MoTi<sub>3</sub>Hf<sub>2</sub>Si<sub>4</sub> in #6
functional: PBEsol
ΔH<sub>f</sub>: -0.8 eV per atom

Pt2SSeTe2 in P-3m1
functional: HSE06+D3(BJ)
electronic density of states near the Fermi level (within about 0.4 eV): 0.303 states/eV per atom

SnCa<sub>3</sub> in #194
functional: r²SCAN-L
remark: doubtful: it includes the strain energy of another functional's geometry
ΔH<sub>f</sub>: -0.5 eV per atom

CrFr<sub>2</sub>Se<sub>2</sub> in #72, Cu substitutional on Cr (Cu<sub>Cr</sub>), 1 out of 6
functional: r²SCAN
energy of substitution: 0.3 eV

Zr<sub>2</sub>N<sub>2</sub>Te in #164, Nb substitutional on Zr (Nb<sub>Zr</sub>), 1 out of 12
functional: r²SCAN+SOC
electronic density of states near the Fermi level (within about 0.4 eV): 0.146 states/eV per atom

Nb<sub>2</sub>HfSr<sub>3</sub>O<sub>9</sub> in #123, neutral O-site vacancy (V<sub>O</sub>) (site 2 of 4), pure-element reservoirs, 30-atom supercell
functional: MACE-MPA-0 (machine-learned potential)
E<sub>form</sub>: 6.8 eV

Sn<sub>3</sub>HgSbP in #11, (010) face, thickness t = 4.0 Å
functional: r²SCAN
calculated energy band gap: 0.2 eV

LiAlP2S6, Te substituting for P in a sheet, 1 in 8
functional: PBEsol
total spin magnetic moment of the cell: 1 μ_B
maximum atom-resolved spin moment: 0.217 μ_B